Computed values

Crystal; System; Theory; Remark; Result
gaseous CrO(OH); name: hydroxooxochromium; r2SCAN-D4//ωB97X-D3(BJ); "not checked against measurements; the double hybrid and the other functionals disagree"; "vertical IE 8.80 eV; vertical photodetachment energy of the anion 1.49 eV"
gaseous NiHBr; name: bromohydridonickel; PBE0-D3(BJ)//ωB97X-D3(BJ); not checked against measurements; "vertical IE 10.28 eV; AIE (cation rearranges) 8.28 eV; EA (vertical) 2.26 eV; adiabatic electron affinity Eea 2.46 eV; vertical photodetachment energy of the anion 2.57 eV"
gaseous SnBr2; name: tin dibromide; r2SCAN-D4//ωB97X-D3(BJ); not checked against measurements; "vertical IE 9.50 eV; adiabatic ionisation energy 9.36 eV; EA (vertical) 1.52 eV; adiabatic electron affinity Eea 1.77 eV; vertical photodetachment energy of the anion 1.85 eV"
gaseous CF3OCF=CF2; name: perfluoro(methyl vinyl ether); PBE0-D3(BJ)//ωB97X-D3(BJ); -; "vertical IE 10.39 eV; adiabatic ionisation energy 9.31 eV"
gaseous AlH(OMe); name: hydrido(methoxo)aluminium; r2SCAN-D4//ωB97X-D3(BJ); not checked against measurements; "vertical IE 7.81 eV; adiabatic ionisation energy 7.00 eV; EA (vertical) 0.62 eV; adiabatic electron affinity Eea 0.98 eV; vertical photodetachment energy of the anion 1.30 eV"
gaseous TeMe2; name: dimethyltellurium; CCSD(T)//ωB97X-D3(BJ); not checked against measurements; "vertical IE 7.85 eV; adiabatic ionisation energy 7.83 eV"
gaseous ZrCp(OH)3; name: (cyclopentadienyl)trihydroxozirconium; ωB97M-V//ωB97X-D3(BJ); not checked against measurements; "vertical IE 9.08 eV; adiabatic ionisation energy 8.21 eV"
gaseous Ge(NHMe)(NEtMe); name: (ethylmethylamido)(methylamido)germanium; r2SCAN-D4//ωB97X-D3(BJ); not checked against measurements; "vertical IE 7.52 eV; adiabatic ionisation energy 7.24 eV"
gaseous NCl3; name: nitrogen trichloride; B2GP-PLYP-D3(BJ)//ωB97X-D3(BJ); -; vertical IE 10.36 eV
gaseous SiHCl3; name: trichlorosilane (TCS); r2SCAN-D4//ωB97X-D3(BJ); this method's mean absolute error is over its lab check's limit; "vertical IE 11.20 eV; adiabatic electron affinity Eea 0.63 eV"
gaseous MnO3; name: manganese trioxide; CCSD(T)//ωB97X-D3(BJ); spin-contaminated; vertical IE 12.03 eV
gaseous LaCl2(NMe2); name: dichloro(dimethylamido)lanthanum; CCSD(T)//ωB97X-D3(BJ); not checked against measurements; "vertical IE 8.53 eV; adiabatic ionisation energy 7.71 eV; EA (vertical) 0.89 eV; adiabatic electron affinity Eea 1.02 eV; vertical photodetachment energy of the anion 1.12 eV"
gaseous MoHF4; name: tetrafluorohydridomolybdenum; CCSD(T)//ωB97X-D3(BJ); "not checked against measurements; a large triples correction"; vertical IE 10.21 eV
gaseous AlCl; name: aluminium monochloride; CCSD(T)//ωB97X-D3(BJ); -; "vertical IE 9.36 eV; adiabatic ionisation energy 9.25 eV"
gaseous SbO2Cl; name: chlorodioxoantimony; ωB97M-V//ωB97X-D3(BJ); not checked against measurements; "vertical IE 11.41 eV; adiabatic ionisation energy 10.89 eV; EA (vertical) 2.04 eV; adiabatic electron affinity Eea 3.50 eV"
gaseous Te(NH2)(NEtMe); name: amido(ethylmethylamido)tellurium; ωB97M-V//ωB97X-D3(BJ); not checked against measurements; "vertical IE 7.99 eV; adiabatic electron affinity Eea 0.29 eV; vertical photodetachment energy of the anion 1.72 eV"
gaseous Si(iPr)F2; name: difluoro(isopropyl)silicon; B2GP-PLYP-D3(BJ)//ωB97X-D3(BJ); not checked against measurements; "vertical IE 8.54 eV; adiabatic ionisation energy 7.37 eV; EA (vertical) 0.94 eV; vertical photodetachment energy of the anion 2.14 eV"
gaseous ZrCl2(OMe); name: dichloro(methoxo)zirconium; B2GP-PLYP-D3(BJ)//ωB97X-D3(BJ); not checked against measurements; "vertical IE 7.32 eV; adiabatic ionisation energy 7.10 eV; EA (vertical) 0.85 eV; adiabatic electron affinity Eea 0.91 eV; vertical photodetachment energy of the anion 0.96 eV"
gaseous GeCl(NH2); name: amidochlorogermanium; r2SCAN-D4//ωB97X-D3(BJ); not checked against measurements; "vertical IE 9.80 eV; adiabatic ionisation energy 9.38 eV; EA (vertical) 0.17 eV; adiabatic electron affinity Eea 0.60 eV; vertical photodetachment energy of the anion 1.41 eV"
gaseous SbO(OH)2; name: dihydroxooxoantimony; PBE0-D3(BJ)//ωB97X-D3(BJ); not checked against measurements; "vertical IE 10.38 eV; AIE (cation rearranges) 9.23 eV; EA (vertical) 2.78 eV; adiabatic electron affinity Eea 3.22 eV; vertical photodetachment energy of the anion 3.49 eV"
gaseous Ta(SiMe3)Cl4; name: tetrachloro(trimethylsilyl)tantalum; ωB97M-V//ωB97X-D3(BJ); not checked against measurements; "vertical IE 8.99 eV; AIE (cation rearranges) 7.07 eV; EA (vertical) 1.89 eV; adiabatic electron affinity Eea 2.33 eV; vertical photodetachment energy of the anion 2.72 eV"
gaseous BCl(NH2)2; name: diaminochloroborane; CCSD(T)//ωB97X-D3(BJ); -; vertical IE 9.88 eV
gaseous [CuF]2; name: copper monofluoride dimer; B2GP-PLYP-D3(BJ)//ωB97X-D3(BJ); the double hybrid and the other functionals disagree; vertical IE 9.97 eV
gaseous FSO3H; name: fluorosulfonic acid; CCSD(T)//ωB97X-D3(BJ); -; "vertical IE 13.00 eV; adiabatic ionisation energy 12.19 eV"
gaseous GeEt4; name: tetraethylgermane; r2SCAN-D4//ωB97X-D3(BJ); not checked against measurements; "vertical IE 8.71 eV; adiabatic ionisation energy 8.05 eV"
gaseous MeNO2; name: nitromethane; B2GP-PLYP-D3(BJ)//ωB97X-D3(BJ); -; "vertical IE 11.66 eV; adiabatic ionisation energy 11.20 eV; adiabatic electron affinity Eea 0.15 eV"
gaseous GeFCl; name: chlorofluorogermylene; r2SCAN-D4//ωB97X-D3(BJ); this method's mean absolute error is over its lab check's limit; vertical IE 10.86 eV
gaseous HMe-amd; name: N,N'-dimethylacetamidine; PBE0-D3(BJ)//ωB97X-D3(BJ); -; "vertical IE 8.09 eV; adiabatic ionisation energy 7.68 eV"
gaseous CHFClBr; name: bromochlorofluoromethane; ωB97M-V//ωB97X-D3(BJ); -; "vertical IE 11.03 eV; adiabatic ionisation energy 10.68 eV"
gaseous Sn(OMe); name: methoxotin; B2GP-PLYP-D3(BJ)//ωB97X-D3(BJ); not checked against measurements; "vertical IE 6.67 eV; adiabatic ionisation energy 6.34 eV; EA (vertical) 0.72 eV; adiabatic electron affinity Eea 0.87 eV; vertical photodetachment energy of the anion 0.96 eV"
gaseous AuCl(PMe3); name: chloro(trimethylphosphine)gold; B2GP-PLYP-D3(BJ)//ωB97X-D3(BJ); not checked against measurements; "vertical IE 9.04 eV; adiabatic ionisation energy 8.86 eV"
gaseous ZrS; name: zirconium monosulfide; CCSD(T)//ωB97X-D3(BJ); "not checked against measurements; a ground state's spin is unsure; not a one-electron transition, so may not be a spectrum's first strong band"; vertical IE 6.93 eV